We ran r2SCAN on a neutral iron-site vacancy (site 1 of 3) in MnFe4Pt3Ni4 (Pmmm) (48 atoms/cell) and found that its mean outward shift of the defect site's first shell of neighbours is -0.018 Å and its largest shift of a host atom is 0.147 Å.

When SrLa4 (101) (I4/mmm) (11.0 Å thin film) is calculated with optB88-vdW (remark: doubtful: it includes the strain energy of another functional's geometry), the surface energy is 0.96 J/m2.

When Ga7AlSiAs7 (P1) (near configuration) is calculated with r2SCAN (remark: doubtful), the interaction energy of the pair (negative for attraction) is -0.015 eV.

We ran N12 on CsRb2Au3As2 (C2/m) and found that its volume is 30.7 Å³/atom.

When an antimony-for-lead substitution (site 2 of 2) in Pb4Sn3Se7 (C2/m) (on 1 of 12 sublattice sites) is calculated with r2SCAN (remark: doubtful: the cells may differ in a second way, such as a distortion that only some of them made, so their differences needn't come from the stated change), the lattice constant a is 7.460 Å, the lattice constant b is 4.264 Å, the lattice constant c is 25.34 Å, the mean distance from the doped site to its 6 nearest neighbours is 2.980 Å and the change in volume per atom is 0.302 %.

We ran r²SCAN+SOC on La3GeS2 (001) (Immm) (12.5 Å thin film) and found that its work function is 2.06 eV.

We ran SevenNet-l3i5 (machine-learned potential) on ZnReF6 (11-20) (R-3) (10.3 Å thin film) and found that its surface energy is 0.54 J/m2.

We ran rev-vdW-DF2 on ZrAgAl (11-20) (P63/mmc) (4.5 Å thin film) and found that its density of states within about 0.2 eV of the Fermi level is 1.026 states/eV per atom.

We ran HSE06 on Hg3S2Se (010) (Cmc21) (10.9 Å thin film) and found that its electron affinity is 4.71 eV.

We ran LDA on RbNaHgF6 (P312) (remark: doubtful: the average over energy may be far from the value at the Fermi level itself, and can even change the other way) and found that its density of states within about 0.4 eV of the Fermi level is 0.623 states/eV per atom.

When ScHf2Zn3 (P4/mmm) is calculated with PET-MAD-S 1.6 (machine-learned potential), the volume is 17.9 Å³/atom.

When eta-Ti4Ni2O is calculated with BEEF-vdW, the density of states within about 0.4 eV of the Fermi level is 1.105 states/eV per atom, the spin polarisation near the Fermi level is 6.72 % and the largest spin moment on one atom is 0.290 μB.

We ran r2SCAN on VMo4 (010) (C2/m) (8.7 Å thin film) and found that its surface energy is 3.05 J/m2.

We ran LDA on the (100) surface of IrCuB (Fdd2) (8.6 Å film) and found that its work function is 5.09 eV.

When Cd2Ge2PAs3 (C2) is calculated with rSCAN, the electron effective mass is 0.03 m_e.

We ran r2SCAN on a lithium-for-vanadium substitution (site 1 of 3) in V5S8 (C2/m) (on 1 of 10 sublattice sites) and found that its net spin moment of the cell is 14 μB and its largest spin moment on one atom is 1.948 μB.